Computed values

At the RPBE on rescaled r²SCAN geometries level, the V_C–N complex in WC [P-6m2, #187] (remark: not checked against measurements) shows a log10 of the vacancies per host atom needed to trap half of the N (100 °C) of -96.4, a log10 of the vacancies per host atom needed to trap half of the N (400 °C) of -53.6 and a log10 of the vacancies per host atom needed to trap half of the N (800 °C) of -33.8.